First-principles data

monoclinic gallium oxide, Ti-C pair (Ti_{Ga}–C_{O}), charge 0, spin 1/2, on the Ga site with 6 O at a mean 2.00 Å and the O site with 3 Ga at a mean 1.87 Å, about Cs symmetry, nucleus: Ti with 1 C at 1.91 Å and 5 O at 1.92 to 2.15 Å, part of the defect, 1.91 Å from the atom with the most spin by PBEsol on HSE06 geometries (remark: not checked against measurements; this charge is never the stable one) → quadrupole coupling eQVzz/h of ⁴⁷Ti -48.2 MHz
grain boundary diffusion of N in bcc W along the Σ3(112)[1-10] symmetric tilt boundary by DFT (PBEsol) (remark: the same calculation in r2SCAN missed its lab check) → migration barrier of the interstitial N (along [1-10]) 1.90 eV, migration barrier of the interstitial N (along [11-1]) 2.05 eV
a-Sn-Zn-O (Sn:Zn = 1:2) containing an H_i defect, simulation cell of 154 atoms, sample ID 5 by r2SCAN + transition-state theory (remark: a learned potential made the glass; the activation energy is too high, to judge by measurements on In-Ga-Zn oxides) → log10 of the defect's diffusivity in cm²/s (charge +1, at 100 °C) -14.7, log10 of the defect's diffusivity in cm²/s (charge +1, at 200 °C) -11.9, log10 of the defect's diffusivity in cm²/s (charge +1, at 300 °C) -10.1, log10 of the defect's diffusivity in cm²/s (charge +1, at 400 °C) -8.9
fluorine-terminated m-ZrO2(-111) with a F surface density of 18.0 nm⁻², ligand transfer F* + CCl4 → Cl* + CFCl3, which hands Cl to a top Zr atom (originally bonded to 5 F and 3 O), cell area 1.33 nm² by HSE06-D3(BJ)//r2SCAN+rVV10 (remark: not checked against measurements; the starting site has a lower form; the surface is metastable, as it has a lower form) → adsorption energy before reaction (negative if bound) -0.53 eV, reaction energy (from the separated reactants to the adsorbed products, before desorption) 0.35 eV, reaction energy (from the separated reactants to the separated products, in the surface's lowest form found) 0.09 eV
a-InZnO (In:Zn = 1:5), O atom (bonded to 4 Zn; 3.78 Å from the defect) at interstitial H (charge +1; as a hydroxyl; nearest metals Zn at 2.3 Å, Zn at 2.4 Å, In at 2.5 Å, In at 2.7 Å and Zn at 2.9 Å) by LAK on r2SCAN geometries (remark: such values missed their lab check; a learned potential made the glass) → quadrupole coupling C_Q of ¹⁷O 1.91 MHz
α-cristobalite SiO2(101) with 4.9 single silanols per nm², band of the Si-O stretch of O bonded to Hf and Si (mixed with the Hf-O stretch of O bonded to Hf and Si; one mode per cell) at the reacting site after the step O-Hf(C5H5)(NMe2)(OH)* + H2O → O-Hf(C5H5)(OH)2* + HNMe2 (earlier: HfCp(NMe2)3 binds at O-H and loses NMe2 as HNMe2, then H2O replaces the grafted group's NMe2 with OH, releasing HNMe2), 1.6 nm² cell by r2SCAN+rVV10 (remark: the product may have lower forms) → mean length of the stretching bonds 1.599 Å, Cartesian force constant between the bond's two atoms (along the bond) 28.2 eV/Å², share of the named motion in the band 68 %
MgO (space group Fm-3m), Au on Mg's site, charge +1, spin 1, about Oh symmetry, nucleus: Au with 6 O at 2.17 Å, part of the defect and with the most spin by DD-PBE0 on HSE06 geometries → net spin on the atom (in its Voronoi cell) 0.941 electrons
gaseous Mn(C5H5)(C3F4)(CO)2 (C3F4 has SMILES FC(F)=C=C(F)F), from the crystal structure (P-1, Z = 2, primitive cell) by rev-vdW-DF2 → dipole moment 5.29 D, lowest harmonic wavenumber 17 cm-1, mean Mn-C bond length 2.040 Å
a single Ru adatom on monolayer WSe2 under 3% of biaxial tension by HSE06+D3(BJ)//r2SCAN+rVV10 (remark: the same calculation in r2SCAN+rVV10 missed its lab check on metal adatoms) → adsorption energy from the free atom (negative if bound) -2.344 eV
interstitial O near the interface of amorphous Al2O3 on amorphous SiO2, 2.0 Å into the amorphous Al2O3 from interface 1, bonded to 3 Al at charge +2, bonded to 4 Al at charge -2 by HISS (remark: one site in one model; the glass itself may hold the carrier; includes a wider rearrangement of the stack; the defect moves or rebonds away from this site; not converged with the cell's size; the same calculation in HSE06 missed its lab check) → transition level above valence band of amorphous Al2O3 (+2/+1) 0.09 eV
surface reaction MoOCl4_ads → MoOCl3_ads + Cl_ads on Mo(321) with 7.2 × 10¹⁴ cm⁻² of preadsorbed Cl, A = 1.11 nm² by harmonic transition-state theory on r2SCAN+rVV10//rev-vdW-DF2 (remark: the same calculation in rev-vdW-DF2 missed its lab check on clean surfaces' barriers; the saddle has no imaginary mode on a rigid slab; the layer rearranges into a higher form than its reference, and a lower one may exist; any barrier to entering the layer is left out; may be too fast, as any rise to the separated fragments isn't counted) → log10 of the reaction probability per collision from the gas (300 °C, if the layer doesn't block it) 0.0
Ru(0001) with no preadsorbed species, band of the antisymmetric deformation of CH3 bonded to N (the higher in wavenumber of 2 such; one mode per cell) at the reacting site after the step NMe2* → MeN=CH2* + H* (earlier: NMe2 is adsorbed alone), simulation cell of 1.0 nm² by r2SCAN+rVV10 (remark: such values missed their lab check in r2SCAN+rVV10; the product may have lower forms) → harmonic wavenumber 1463 cm-1, harmonic wavenumber with D in place of H 1059 cm-1
ScF3(100) at its sixfold site, ligand transfer F* + AlCl(CH3)2 → Cl* + AlF(CH3)2, which hands Cl to a top Sc atom (originally bonded to 6 F), 1.62 nm² cell by RPBE//r2SCAN+rVV10 (remark: not checked against measurements) → adsorption energy before reaction (negative if bound) -0.89 eV, reaction energy (from the separated reactants to the separated products) 0.11 eV, reaction energy (from the separated reactants to the adsorbed products, before desorption) -1.25 eV, desorption energy of the gaseous product 1.37 eV
C (space group Fd-3m), S on C's site next to interstitial H, charge 0, spin 1/2, about Cs symmetry, nucleus: C with 4 C at 1.53 to 1.56 Å, 3.06 Å from the atom with the most spin, mean of 2 alike by PBEsol on HSE06 geometries → isotropic ¹³C hyperfine coupling a 42.9 MHz, axial ¹³C hyperfine coupling b (A∥ = a + 2b) 0.72 MHz, net spin on the atom (in its Voronoi cell) 0.010 electrons
bare (111)-oriented aluminum surface, ordered monolayer of the phosphonic acid C4H11O3P (R-PO(OH)2 → RPO3* + H2, R = butyl), areal density 4.15 nm⁻², 2-molecule supercell by optB88-vdW on rev-vdW-DF2 geometries (remark: not checked against measurements; noisy by about 0.05 eV) → work function of the uncoated surface 4.21 eV
rutile SnO2 (space group P42/mnm), N on O's site next to Zn on Sn's site, charge +2, C1 symmetry by RPBE at r2SCAN's lattice → mean distance from N to 2 O neighbours (for the defect's N) 1.379 Å
InGaZnO4 in the R3m structure with 11.1% Mn occupancy of the In positions (dopant density 1.4×10²¹ cm⁻³), non-SOC calculation, crystal with distinct Ga and Zn layers, ordered array of charge-neutral dopants, undoped lattice constants from r2SCAN by HSE06 on r2SCAN geometries (remark: not checked against measurements; other states lie between the host-like edges) → calculated change in the band gap on doping (between the host-like band edges) 0.080 eV, calculated gap between the doped cell's filled and empty bands (at the sampled k-points) 2.301 eV
monoclinic hafnium oxide, Sr-N pair (Sr_{Hf}–N_{O}), charge +2, spin 1/2, on the O site with 3 Hf at a mean 2.08 Å, about C1 symmetry, nucleus: Hf with 7 O at 2.02 to 2.24 Å and 1 N at 2.56 Å, 2.56 Å from the atom with the most spin by HSE06 hybrid DFT (remark: the isotropic part lacks core polarization) → isotropic ¹⁷⁷Hf hyperfine coupling a 13.7 MHz, axial ¹⁷⁷Hf hyperfine coupling b (A∥ = a + 2b) 0.92 MHz
zinc-blende CdTe (space group F-43m), Cl on Te's site next to P on Te's site, charge 0, Cs symmetry by r2SCAN meta-GGA → mean distance from P to 4 Cd neighbours (for the defect's P, 64-site cell, one k-point) 2.506 Å, mean distance from Cl to 3 Cd neighbours (for the defect's Cl, 64-site cell, one k-point) 2.786 Å, net spin moment 0 μB
wurtzite gallium nitride (space group P63mc), vacancy-S pair (V_{Ga}–S_{N}), lowest-energy configuration for each charge state by DD-r2SCAN (remark: the spin is unsure; not checked against measurements) → lowest principal value of the elastic dipole (positive if it expands the crystal) (charge +1, Fermi level at the valence band top) 7.1 eV, middle principal value of the elastic dipole (positive if it expands the crystal) (charge +1, Fermi level at the valence band top) 16.7 eV, highest principal value of the elastic dipole (positive if it expands the crystal) (charge +1, Fermi level at the valence band top) 16.7 eV
reaction 5 MoCl4(g) + 29/3 SiH3CH3(g) → Mo5Si3(s) + 20/3 SiHCl3(g) + 67/6 H2(g) + 29/3 CH3(g) by optB88-vdW//rev-vdW-DF2 (remark: this method missed its lab check, putting depositions too far uphill) → electronic reaction energy 5.33 eV, reaction free energy with each gas at 1 bar (200 °C) -2.76 eV, reaction free energy with each gas at 1 bar (300 °C) -4.17 eV, reaction free energy with each gas at 1 bar (400 °C) -5.60 eV
the aqueous oxidation of the Si-Si bond of SiH2(OH)-SiH3 (a cluster model of silicon) by H2O2 with HCl, 3 further explicit waters, etchant at 1 mol/L, its parts already together, multistep oxidation by ωB97M-V/SMD//B3LYP-D4 (remark: this method missed its lab check) → electronic energy of the product complex relative to the separated reactants -585.7 kJ/mol
reaction H2* + Cl* → HCl* + H* on Si-terminated MnP-type RhSi(011) (axes b < a < c) precovered with 8.8 Cl per nm², A = 1.58 nm² by optB88-vdW//rev-vdW-DF2 (remark: the same calculation in rev-vdW-DF2 missed its lab check on clean surfaces' barriers) → activation barrier from the separately adsorbed reactants 0.71 eV, reverse activation barrier from the separately adsorbed products 0.66 eV
HfZrO4 (HZO) (space group P21), K dopant on a Zr site, atomically ordered alloy by DD-RSH-CAM (remark: a charge may not be stable) → zero phonon line (electron capture at charge -2) 4.43 eV, relaxation energy (electron capture at charge -2) 1.69 eV, mean phonon energy (electron capture at charge -2) 63 meV, lower bound on the Huang Rhys factor (electron capture at charge -2) 26.9, classical barrier to nonradiative capture (electron capture at charge -2) 1.11 eV, emission peak if radiative (electron capture at charge -2) 2.74 eV